Crystal & Symmetry & System & observed & Method & Remark & Result \\
\hline
Br2ILa & Cmc21, No. 36 & - & - & rev-vdW-DF2 & - & formation energy -2.21 eV per atom \\
Ta4Nb2C3 (tantalum niobium carbide) & P3m1, No. 156 & - & - & r2SCAN & - & lattice constant a 3.118 Å; lattice constant c 14.87 Å; density 12.54 g/cm³; mean distance to the nearest neighbour 2.190 Å \\
Si2SnGe & Cc & +1% uniaxial strain along [001] & - & GFN1-xTB (tight binding) & without LO-TO splitting & highest zone-center phonon 470 cm⁻¹ \\
D023 InPd3 & - & (100) in-plane biaxial strain of -1% & - & PBEsol & - & lowest optical phonon at the zone centre (negative if imaginary) 104.0 cm⁻¹ \\
CaAg2Sn intermetallic & Fm-3m, No. 225 & - & - & r²SCAN+rVV10 & - & density of states within about 0.2 eV of the Fermi level 0.207 states/eV per atom \\
Cl3HHg & P-1, No. 2 & under an applied pressure of 3 GPa & - & HSE06+D3 & - & computed smallest direct gap 4.202 eV \\
Mg2Pd3As (magnesium palladium arsenide) & R-3m, No. 166 & - & - & MS-PBEl & - & formation energy -0.65 eV per atom \\
BaSnN (barium tin nitride) & P42/mmc, No. 131 & - & - & optB86b-vdW & - & density of states within about 0.2 eV of the Fermi level 0.551 states/eV per atom \\
ordered BeS0.5Se0.5 & P-4m2, No. 115 & (100) in-plane biaxial strain of +2%, no out-of-plane cell relaxation & - & r2SCAN & - & mean distance to the nearest neighbour 2.179 Å; shortest distance from Se to its first shell of neighbours 2.233 Å; longest distance from Se to its first shell of neighbours 2.252 Å \\
Cs2SrFeO6 (cesium strontium iron oxide) & Fm-3m, No. 225 & - & - & HSE06 & not the ground state & largest spin moment on one atom 2.219 μB \\
AlAsO4 & F-43m & - & - & BLYP & without LO-TO splitting & highest zone-center phonon 1043 cm⁻¹ \\
MnGaGe (manganese gallium germanide) & P4/nmm, No. 129 & [100] axis strained uniaxially by -1.6% & unstrained MnGaGe (Cu2Sb type, P4/nmm): a = 3.963, c = 5.895 Å & r2SCAN & - & lattice constant c 5.906 Å; density 6.978 g/cm³; mean distance to the nearest neighbour 2.517 Å; shortest distance from Ga to its first shell of neighbours 2.484 Å; longest distance from Ga to its first shell of neighbours 2.821 Å; mean transverse strain 0.231 % \\